* As-for-Si substitution at plane 2, site 1 (4-fold coordinated by Si) in a-Mo0.33Si0.67-on-Si contact sample 4: HSE06+SOC E_seg relative to the bulk -0.89 eV, change in electron Schottky barrier height -0.372 eV
* the insertion of BCl into H3Si-SiH2Cl: CCSD(T) at the basis limit activation barrier for insertion 28.39 kJ/mol, reaction energy ΔE -216.64 kJ/mol, singlet–triplet gap of the inserting species 247.59 kJ/mol